Calculations on a Sc-for-Zr substitution adjacent to a Ta-for-Zr substitution in monoclinic zirconium oxide (P2₁/c, No. 14) (charge +1, spin 1/2, about C1 symmetry, nucleus: O with 3 Zr at 2.06 to 2.16 Å, 2.75 Å from the atom with the most spin) with HSE yield a net p spin on the atom (in its PAW sphere) of 0.031 electrons. With HSE, we obtain for a Ga-for-Al substitution adjacent to a Ga-for-Al substitution in sapphire (aluminium oxide) (charge -1, spin 1/2, about C1 symmetry, nucleus: O with 3 Al at 1.81 to 1.93 Å, 2.27 Å from the atom with the most spin) (remark: this charge is never the stable one) a net p spin on the atom (in its PAW sphere) of 0.026 electrons. With HSE, we obtain for a C-for-O substitution adjacent to a Si-for-Hf substitution in polar orthorhombic hafnium dioxide (Pca2₁, No. 29) (charge +1, spin 1/2, on the O site with 4 Hf at a mean 2.18 Å, about C1 symmetry, nucleus: O with 3 Hf at 2.02 to 2.14 Å, 3.14 Å from the atom with the most spin) (remark: the electron may be partly the host's own) a net p spin on the atom (in its PAW sphere) of 0.014 electrons. With HSE, we obtain for a Na-for-Al substitution in wurtzite aluminium nitride (P6₃mc, No. 186) (charge +1, spin 3/2, about C3v symmetry, nucleus: N with 3 Al at 1.86 Å and 1 Na at 2.22 Å, 3.49 Å from the atom with the most spin) a net p spin on the atom (in its PAW sphere) of 0.203 electrons. With HSE, we obtain for a Fe-for-Ga substitution adjacent to a Li-for-Ga substitution in α-gallium mononitride (charge -1, spin 3, about Cs symmetry, nucleus: N with 3 Ga at 1.94 to 1.95 Å, 3.31 Å from the atom with the most spin) (remark: a state with opposed spins is lower; not HSE06's ground state) a net p spin on the atom (in its PAW sphere) of 0.520 electrons. With HSE, we obtain for an Y-for-Zr substitution in ordered Hf₀.₅Zr₀.₅O₂ (Pc, No. 7) (polar orthorhombic phase, Hf and Zr in alternate (001) planes, charge 0, spin 1/2, about C1 symmetry, nucleus: O with 2 Hf at 2.11 to 2.16 Å, 1 Y at 2.38 Å and 1 O at 2.39 Å, with the most spin) (remark: a lower, rearranged state exists) a net p spin on the atom (in its PAW sphere) of 0.549 electrons. Calculations on a C-for-O substitution adjacent to an O vacancy in monoclinic gallia (charge -1, spin 1/2, on the O site with 3 Ga at a mean 1.91 Å and the O site with 4 Ga at a mean 2.01 Å, about Cs symmetry, nucleus: O with 3 Ga at 1.83 to 1.95 Å, 4.31 Å from the atom with the most spin) with HSE (remark: this charge is never the stable one) yield a net p spin on the atom (in its PAW sphere) of 0.003 electrons.